Computed values

compound	space group	system	functional	remark	result
Na₂SrPbCl₆	R3	Hᵢ⁰, 40-atom cell	r²SCANh	-	calculated largest energy gap near the Fermi level 3.533 eV; calculated highest occupied to lowest unoccupied eigenvalue gap 1.841 eV; total spin moment per cell 1 Bohr magnetons; largest local magnetic moment (spin contribution) 0.326 Bohr magnetons
Ca3Pt2Ge3	P21/m	neutral Ge vacancy (9-fold site), 32-atom cell, from the pure elements	HSE06 hybrid DFT	doubtful: it includes the strain energy of another functional's geometry	formation energy 1.70 eV